{"formula": "η2-CuAl", "xc": "r2SCAN with spin–orbit coupling", "remark": "not checked against measurements", "A_FS (sum of spin-up and spin-down) [Å⁻²]": 24.9, "v_F (Fermi-surface average) [×10⁵ m/s]": 11.6, "DOS at E_F [states/(eV atom)]": 0.193}
{"formula": "interstitial O in amorphous In-Ga-Zn oxide (In:Ga:Zn = 1:1:4)", "case": "at a site where it rests at charge 0 as a peroxide ion, with O bonded to Zn at 1.94 Å, Zn at 1.94 Å, In at 2.54 Å, and O bonded to In at 2.12 Å, Zn at 2.21 Å, Fermi level at the conduction band minimum, against ½O2", "xc": "r²SCAN", "remark": "a learned potential made the glass; not checked against measurements, and a related check on crystals missed; one site in one model", "defect formation energy, q = 0 [eV]": 0.65, "defect formation energy, q = -2 [eV]": -0.91}
{"formula": "diamond cubic Si", "sg": "Fd3̄m", "case": "In at a substitutional site, spin state with total moment 1 μB for defect charge 0 and 0 μB for defect charge -1", "xc": "DD-r2SCAN", "remark": "depends on the cell's size; such values missed their lab check", "vertical optical emission energy, conduction band to defect, charge 0 before capture [eV]": 0.97, "vertical absorption energy for exciting an electron from the defect at charge -1 to the conduction band [eV]": 1.03, "vertical luminescence energy for valence-band hole capture, initial defect charge -1 [eV]": 0.12, "vertical valence-band-to-defect transition energy, initial charge 0 [eV]": 0.18}
{"formula": "MoSi₂", "sg": "I4/mmm", "case": "H atoms randomly occupying interstitial sites, defect-to-lattice-site ratio 3.2:100", "xc": "PBEsol", "typical H–H nearest-neighbor distance [angstrom]": 4.87, "typical interatomic distance from hydrogen to the closest molybdenum atom [angstrom]": 1.84, "typical interatomic distance from hydrogen to the closest silicon atom [angstrom]": 1.80, "typical Mo–Mo nearest-neighbor distance [angstrom]": 3.20, "typical interatomic distance from molybdenum to the closest silicon atom [angstrom]": 2.58, "typical Si–Si nearest-neighbor distance [angstrom]": 2.57}
{"formula": "amorphous In-Ga-Zn oxide (In:Ga:Zn = 1:3:2)", "case": "O atom (bonded to 1 In and 2 Zn; 1.62 Å from the defect) at interstitial H (charge +1; as a hydroxyl; nearest metals Zn at 2.4 Å, Ga at 2.4 Å, In at 2.7 Å, Zn at 3.1 Å and In at 3.1 Å)", "xc": "LAK on r2SCAN geometries", "remark": "such values missed their lab check; a learned potential made the glass", "oxygen-17 quadrupolar coupling C_Q [MHz]": 3.70}
{"formula": "amorphous In-Ga-Zn oxide (In:Ga:Zn = 5:1:6)", "case": "O atom (neighbours Zn at 1.91 Å (which has 4 O), Zn at 1.91 Å (4 O), In at 2.04 Å (5 O)), defect-free, quenched sample 3", "xc": "r²SCAN", "remark": "not checked against measurements; a learned potential made the glass", "initial-state chemical shift of the O 1s binding energy from its mean in the defect-free film [eV]": -0.05}
{"formula": "α-In₂Se₃/α-In₂Se₃ bilayer (top layer fourfold side down, bottom layer fourfold side up, stacking AcBbA BcCaB)", "case": "stacking written from the bottom layer up, anion sites capitalized, field D/ε0 applied normal to the layers, positive toward the top, no relaxation in the field", "xc": "LDA", "remark": "not checked against measurements", "frozen-ion polarizability normal to the layers per area divided by the vacuum permittivity ε_0 (slope of potential jump vs. field) [angstrom]": 17.07}
{"formula": "thermal ALD of Mo on Mo(110) from MoH2(EtCp)2, then NH3, then H2", "case": "doses: 10 Pa for 2 s then 100 Pa for 10 s then 100 Pa for 10 s, with 5 s purges", "xc": "a mean-field microkinetic model on r2SCAN+rVV10//rev-vdW-DF2 (worse than guessing on published processes)", "remark": "this model missed its lab check; the precursor already loosens a ligand as it lands; the model has no sink for the precursor's carbon, so any that stays limits growth; no growth of Mo, with solid MoC favoured; that may be false, as this functional puts deposition too far uphill; not yet steady", "net growth per cycle (GPC) of Mo at 400 °C [atoms/nm²]": 0.00}
{"formula": "an adlayer of CN on W(110)", "case": "1.14 nm² cell", "xc": "r2SCAN+rVV10//rev-vdW-DF2", "average formation energy ΔE_form per adsorbed species at 0.9 adsorbates/nm², with gaseous CH₄, NH₃ and H₂ as references [eV]": 0.26, "average formation energy ΔE_form per adsorbed species at 1.8 adsorbates/nm², with gaseous CH₄, NH₃ and H₂ as references [eV]": 0.21, "average formation energy ΔE_form per adsorbed species at 2.6 adsorbates/nm², with gaseous CH₄, NH₃ and H₂ as references [eV]": 0.27, "average formation energy ΔE_form per adsorbed species at 3.5 adsorbates/nm², with gaseous CH₄, NH₃ and H₂ as references [eV]": 0.30, "average formation energy ΔE_form per adsorbed species at 4.4 adsorbates/nm², with gaseous CH₄, NH₃ and H₂ as references [eV]": 0.45, "average formation energy ΔE_form per adsorbed species at 5.3 adsorbates/nm², with gaseous CH₄, NH₃ and H₂ as references [eV]": 0.55}
{"formula": "La₃HfBi₅", "sg": "P6₃/mcm", "case": "r2SCAN-relaxed structure", "xc": "HSE06 + Boltzmann transport with a constant mean free path", "remark": "the same calculation in r2SCAN missed its lab check; without dispersion, so weakly bound layers or chains may lie too far apart; so anisotropic that a polycrystal's value can lie far from the mean", "ordinary Hall coefficient for B ∥ a and ω_cτ ≪ 1 at 295 K (R_H < 0 for electrons) [×10⁻¹⁰ m³/C]": 13.9, "weak-field ordinary Hall constant at 295 K for a c-axis field (positive if hole-like) [×10⁻¹⁰ m³/C]": -6.47, "direction-averaged initial slope dρ_H/dB of the ordinary Hall resistivity at 295 K (negative if electron-like) [×10⁻¹⁰ m³/C]": 7.14}
{"formula": "antipolar orthorhombic (Pbca) HfO2 with Si on 6.25% of the cation sites", "case": "clamped to the polar phase's (111) plane at -3% biaxial strain, in its own lowest orientation, one quasi-random Hf30Si2O64 cell", "xc": "r2SCAN+rVV10", "remark": "not checked against measurements", "shortest pseudocubic lattice parameter [angstrom]": 4.935, "intermediate-length cell edge in the pseudocubic setting [angstrom]": 4.991, "long-axis lattice parameter of the pseudocubic cell [angstrom]": 5.153}
{"formula": "amorphous Si₃N₄ film surface with NH₂ and NH site densities of 4.3 and 4.3 nm⁻², respectively", "case": "reaction NH2* + benzaldehyde → N=C7H6* + H2O, lateral cell area 1.16 nm², under 10 Pa of gas", "xc": "transition-state theory on r2SCAN+rVV10", "remark": "this method missed its lab check on sticking probabilities; its edge-sharing tetrahedra may be unusually reactive; one patch of a glass that a learned potential made; the saddle may be that of another motion; the slab has a lower form; with estimated vibrations", "log10(A / s⁻¹) for the reaction from the adsorbed state at 250 °C": 9.9, "common logarithm of the forward reaction rate coefficient (per second, from the adsorbed state) at 250 °C": -5.2}
{"formula": "amorphous InGaZnO4", "case": "O atom (bonded to 3 In; 3.04 Å from the defect) at an O vacancy holding one H (charge +1; as H on metal; the missing O was bonded to 2 In and 1 Ga; nearest metals Ga at 1.9 Å, In at 2.1 Å, In at 2.7 Å, In at 3.5 Å and In at 3.6 Å)", "xc": "r²SCAN", "remark": "not checked against measurements; a learned potential made the glass; without the cell's charged background, about 0.2 eV higher per unit of positive charge; with the core hole its sign may differ", "initial-state chemical shift of the O 1s binding energy from its mean in the defect-free film [eV]": -0.17, "O 1s binding energy shift without final-state effects, relative to the same atom in the absence of the defect [eV]": 0.21}
{"formula": "amorphous SiO2 with 4.1 OH per nm²", "case": "reaction O-H* + Ru(dmbd)(CO)3 → O-Ru(CO)3(dmbd·H)* (Ru(dmbd)(CO)3 = tricarbonyl(2,3-dimethylbutadiene)ruthenium) at a full inhibitor layer of acetic acid (bound by AcOH + OH* → C2H3O2* + H2O; 3.4 per nm²), less one molecule per cell,, 1.45 nm² cell", "xc": "r2SCAN+rVV10", "remark": "one patch of a glass that a learned potential made; the slab has a lower form", "reacting H···C separation at the transition state [angstrom]": 1.24, "reacting Ru···O separation at the transition state [angstrom]": 2.97, "reacting O···H separation at the transition state [angstrom]": 1.51, "reacting Ru···C separation at the transition state [angstrom]": 2.36}
{"formula": "amorphous Al₂O₃ with 7.2 OH/nm²", "case": "GeCl4 adsorbed, A = 1.11 nm² per cell", "xc": "r2SCAN+rVV10", "remark": "not checked against measurements; includes a surface proton's move; one patch of a glass that a learned potential made; the slab has a lower form", "energy of molecular adsorption, with negative values meaning bound [eV]": -0.92}
{"formula": "methylated silica glass (SiCOH) with three Si atoms for every two methyl groups (simulation cell Si₂₇C₁₈O₄₅H₅₄)", "case": "reaction Si-O + CH3OH → Si-OCH3 + H-O of one molecule with one Si-O bond, reactant state with the molecule at the site, one scissile bond of 1.63 Å picked for a low-energy TS, attacked Si centre bearing 4 O, departing O bearing 2 Si at 134° to the scissile bond", "xc": "r2SCAN+rVV10", "remark": "the glass is a bond-switching model", "Bader atomic charge Q of the attacked silicon centre [e]": 3.26, "q_Bader(leaving O) [e]": -1.64, "Bader effective charge of the O atom originating from the molecule [e]": -1.18, "atoms-in-molecules (AIM) net charge of the transferred hydrogen [e]": 0.61}